Calculated properties

gas-phase electron-impact dissociative ionization TeO2F2 + e⁻ → O⁺ + TeOF2 + 2e⁻
functional: ωB97M-V//ωB97X-D3(BJ)
remark: not checked against measurements
thermochemical threshold energy at 0 K: 15.51 eV

Ga-substituted polar orthorhombic Hf0.5Zr0.5O2 with Ga on 6.25% of cation sites and 1.56% of the O sites vacant to compensate it, clamped to the polar phase's (001) plane at 0% biaxial strain, in its own lowest orientation, one quasi-random Hf15Zr15Ga2O63 cell
functional: DFT-PBEsol
remark: not checked against measurements
energy relative to the polar Pca21 film: 0.0 meV per formula unit